First-principles data

| compound | system | method | remark | result |
|---|---|---|---|---|
| non-crystalline Ga-Zn oxide of metal composition Ga:Zn = 1:2 | O atom (bonded to 2 Ga and 2 Zn; 3.05 Å from the defect) at an O vacancy (charge 0; the missing O was bonded to 1 Ga and 2 Zn; nearest metals Ga at 1.5 Å, Zn at 1.5 Å, Zn at 2.1 Å, Ga at 3.2 Å and Zn at 3.4 Å) | r²SCAN | such values missed their lab check; a learned potential made the glass; the sign means little, as η is near 1 | NQCC C_Q for ¹⁷O 4.47 MHz; asymmetry parameter of the nuclear quadrupole interaction 0.97 |
| non-crystalline In-Ga oxide of metal composition In:Ga = 1:1 | O atom (bonded to 3 Ga; 1.52 Å from the defect) at an O vacancy (charge +2; the missing O was bonded to 1 In and 2 Ga; nearest metals Ga at 1.7 Å, Ga at 1.8 Å, In at 2.1 Å, Ga at 2.9 Å and Ga at 3.2 Å) | r²SCAN | such values missed their lab check; a learned potential made the glass; includes a lasting rearrangement of the glass | NQCC C_Q for ¹⁷O 4.58 MHz; asymmetry parameter of the nuclear quadrupole interaction 0.43 |
| a-InGaZnO (In:Ga:Zn = 1:1:4) | O atom (bonded to 1 Ga and 2 Zn; 3.01 Å from the defect) at an O vacancy holding one H (charge +1; as H on metal; the missing O was bonded to 1 In and 2 Zn; nearest metals Zn at 1.7 Å, Zn at 1.7 Å, Zn at 2.8 Å, In at 3.0 Å and In at 3.3 Å) | r²SCAN | such values missed their lab check; a learned potential made the glass; includes a lasting rearrangement of the glass | NQCC C_Q for ¹⁷O 4.67 MHz; asymmetry parameter of the nuclear quadrupole interaction 0.36 |
| a-InGaZnO (In:Ga:Zn = 1:3:6) | O atom (bonded to 4 Zn at 1.95 to 2.06 Å), quenched sample no. 6, free of defects | LAK on r2SCAN geometries | such values missed their lab check; a learned potential made the glass | NQCC C_Q for ¹⁷O 2.54 MHz |
| a-InGaZnO (In:Ga:Zn = 2:1:2) | O atom (bonded to 2 In and 2 Ga; 3.39 Å from the defect) at an O vacancy with one H 3.5 Å away (charge -1; as H on metal; the missing O was bonded to 2 In and 1 Zn; the metals nearest to the vacant site are In at 1.6 Å, Zn at 1.7 Å, Zn at 1.8 Å, In at 3.6 Å and Zn at 4.0 Å) | HSE06 on r2SCAN geometries | such values missed their lab check; a learned potential made the glass; metals trap two of the electrons, and in HSE06 such forms are almost never as stable as charge +1 | NQCC C_Q for ¹⁷O 1.78 MHz |
| amorphous Ga-Zn oxide (Ga:Zn = 5:1) | O atom (neighbours Ga at 1.87 Å (which has 5 O), Ga at 1.89 Å (6 O), Ga at 1.99 Å (4 O); 3.58 Å from the defect) at interstitial H (charge -1; as H on metal; nearest metals Ga at 1.6 Å, Zn at 2.0 Å, Ga at 3.1 Å, Zn at 3.1 Å and Zn at 3.2 Å) | LAK on r2SCAN geometries | such values missed their lab check; a learned potential made the glass; usually not the lowest form at this charge; includes a lasting rearrangement of the glass | NQCC C_Q for ¹⁷O 3.85 MHz; asymmetry parameter of the nuclear quadrupole interaction 0.57 |
| non-crystalline Ga-Zn oxide of metal composition Ga:Zn = 1:1 | O atom (bonded to 1 Ga and 3 Zn; 3.61 Å from the defect) at an O vacancy (charge +2; the missing O was bonded to 3 Ga; nearest metals Ga at 1.8 Å, Ga at 2.2 Å, Ga at 2.5 Å, Zn at 2.9 Å and Zn at 3.8 Å) | HSE06 on r2SCAN geometries | such values missed their lab check; a learned potential made the glass; includes a lasting rearrangement of the glass | NQCC C_Q for ¹⁷O -1.19 MHz |
| a-InGaZnO (In:Ga:Zn = 1:4:1) | O atom (bonded to 1 In, 1 Ga and 1 Zn; 3.30 Å from the defect) at an O vacancy (charge 0; the missing O was bonded to 1 In and 2 Ga; nearest metals Ga at 1.8 Å, In at 1.8 Å, Ga at 2.6 Å, Ga at 3.3 Å and Ga at 3.3 Å) | HSE06 on r2SCAN geometries | such values missed their lab check; a learned potential made the glass | NQCC C_Q for ¹⁷O 5.34 MHz |
| non-crystalline In-Zn oxide of metal composition In:Zn = 1:5 | O atom (bonded to 2 In and 3 Zn; 3.84 Å from the defect) at an O vacancy holding one H (charge -1; as H on metal; the missing O was bonded to 2 In and 2 Zn; nearest metals Zn at 1.8 Å, In at 2.3 Å, In at 2.4 Å, Zn at 2.7 Å and Zn at 3.6 Å) | r²SCAN | such values missed their lab check; a learned potential made the glass; it may ionize in a larger cell; metals trap two of the electrons, and in HSE06 such forms are almost never as stable as charge +1 | NQCC C_Q for ¹⁷O 1.55 MHz; asymmetry parameter of the nuclear quadrupole interaction 0.76 |
| a-InGaZnO (In:Ga:Zn = 3:2:1) | O atom (bonded to 3 In; 3.19 Å from the defect) at interstitial H (charge +1; as a hydroxyl; nearest metals Ga at 2.5 Å, In at 2.6 Å, Ga at 2.6 Å, In at 2.7 Å and In at 2.8 Å) | LAK on r2SCAN geometries | such values missed their lab check; a learned potential made the glass | NQCC C_Q for ¹⁷O 4.58 MHz |
| InGaZnO4 in the amorphous state | O atom (bonded to 1 In and 2 Ga; to 2 In and 2 Ga without the defect; 3.36 Å from the defect) at an O vacancy holding one H (charge -1; as H on metal; the missing O was bonded to 3 In and 1 Zn; nearest metals In at 1.7 Å, Zn at 1.7 Å, In at 2.1 Å, In at 2.5 Å and Ga at 3.6 Å) | r²SCAN | such values missed their lab check; a learned potential made the glass; it may ionize in a larger cell; metals trap two of the electrons, and in HSE06 such forms are almost never as stable as charge +1 | NQCC C_Q for ¹⁷O -3.30 MHz; asymmetry parameter of the nuclear quadrupole interaction 0.52 |
| a-InGaZnO (In:Ga:Zn = 5:1:6) | O atom (bonded to 2 In and 2 Zn at 1.93 to 2.27 Å), quenched sample no. 7, free of defects | LAK on r2SCAN geometries | such values missed their lab check; a learned potential made the glass | NQCC C_Q for ¹⁷O 2.10 MHz |
| non-crystalline In-Zn oxide of metal composition In:Zn = 2:1 | O atom (bonded to 2 In and 2 Zn; 3.18 Å from the defect) at an O vacancy holding two H (charge +2; as one H on metal and a hydroxyl; the missing O was bonded to 2 In and 2 Zn; nearest metals Zn at 2.2 Å, In at 2.2 Å, Zn at 2.3 Å, In at 2.6 Å and In at 2.9 Å) | r²SCAN | such values missed their lab check; a learned potential made the glass; includes a lasting rearrangement of the glass | NQCC C_Q for ¹⁷O 1.44 MHz; asymmetry parameter of the nuclear quadrupole interaction 0.66 |
| a-InGaZnO (In:Ga:Zn = 1:1:2) | O atom (bonded to 4 Zn; 3.65 Å from the defect) at an O vacancy (charge +2; the missing O was bonded to 4 Zn; nearest metals Zn at 1.9 Å, Zn at 2.2 Å, Zn at 2.4 Å, Zn at 2.7 Å and Zn at 2.9 Å) | HSE06 on r2SCAN geometries | such values missed their lab check; a learned potential made the glass | NQCC C_Q for ¹⁷O 2.83 MHz |
| non-crystalline Ga-Zn oxide of metal composition Ga:Zn = 1:5 | O atom (bonded to 4 Zn; 2.62 Å from the defect) at interstitial H (charge -1; as H on metal; nearest metals Zn at 1.6 Å, Zn at 1.7 Å, Zn at 3.1 Å, Zn at 3.5 Å and Ga at 3.5 Å) | r²SCAN | such values missed their lab check; a learned potential made the glass; usually not the lowest form at this charge; includes a lasting rearrangement of the glass | NQCC C_Q for ¹⁷O 2.48 MHz; asymmetry parameter of the nuclear quadrupole interaction 0.61 |
| non-crystalline In-Zn oxide of metal composition In:Zn = 1:3 | O atom (bonded to 2 In and 2 Zn; 2.19 Å from the defect) at an O vacancy (charge +2; the missing O was bonded to 1 In and 4 Zn; nearest metals Zn at 2.0 Å, Zn at 2.1 Å, Zn at 2.3 Å, In at 2.4 Å and Zn at 3.0 Å) | LAK on r2SCAN geometries | such values missed their lab check; a learned potential made the glass; includes a lasting rearrangement of the glass | NQCC C_Q for ¹⁷O 1.36 MHz |